| crystal | space group | case | theory | remark | total magnetic moment per atom [μB/atom] | experiment |
|---|---|---|---|---|---|---|
| TmZn<sub>2</sub> | Imma | - | r²SCAN | - | 0.56 | - |
| Ni<sub>8</sub>Sn | I4/mmm | - | HSE03 | doubtful: it relaxed to a cell whose proportions differ from the given one's by over 8% | 0.59 | - |
| Ca<sub>2</sub>IrNi | R3m | - | HSE06+D3(BJ) | - | 0.05 | - |
| ZrCo<sub>2</sub>Al | I4/mmm | - | r²SCAN | - | 0.25 | ZrCo2Al (L2_1, Fm-3m): saturation moment per atom 0.15 μB |
| Mn4SSeTe2 | No. 160 | on the lattice of Zn4SSeTe2 | PBEsol | - | 2.28 | - |
| RhPdAg4 | Pmmm | - | PBEsol | - | 0.09 | - |
| YFe<sub>2</sub>Zn | R3m | - | r²SCAN | - | 1.01 | - |
| CdI2-type VTe<sub>2</sub> | - | - | r²SCAN | - | 0.41 | - |